Simulation summary

* the reaction CF3* → CF2* + F* on Mo(110): optB88-vdW//rev-vdW-DF2 (remark: not checked against measurements) reaction energy E_rxn, non-interacting separate adsorbates -1.02 eV
* polar orthorhombic hafnium oxide (Pca21), argon at an interstitial site (Ar_{i}), growth conditions chosen to minimise the dopant's formation energy, Ar chemical potential 0 eV referenced to the element: r²SCAN with HSE06 band edges (remark: a lower state may be missing; not checked against measurements) E_f(q = +1, EF = E_VBM) 6.13 eV, E_f(q = 0, EF = E_VBM) 7.38 eV, E_f(q = -1, EF = E_VBM) 12.37 eV, E_f(q = -2, EF = E_VBM) 17.39 eV, formation energy with the Fermi level at midgap 7.38 eV